Computed values

PBEsol+DMFT run on distrontium cuprate (Sr2CuO3) (space group Immm) finished: long-time d-shell moment in the paramagnet (maximum over sites) = 0.138 μB, largest instantaneous d-shell magnetic moment = 0.760 μB, quasiparticle mass enhancement 1/Z = 1.609
DFT (PBEsol) run on γ-Si3N4 (space group Fd-3m), +2.4% uniaxial strain along [001], other dimensions held finished: energy relative to the unstrained structure = 7.575 meV atom⁻¹, uniaxial normal stress (compression negative) = 12.08 GPa
DFT (PBEsol) run on Mg4ClF7 (space group Pm) (remark: without LO-TO splitting) finished: ω_max(Γ) = 521 1/cm
DFT (PBEsol) run on Sr2NiCuAs2 (space group P-6m2) (remark: doubtful: two programs disagree under PBEsol) finished: out-of-plane (c-axis) ρλ product = 192.0 10⁻¹⁶ Ω m²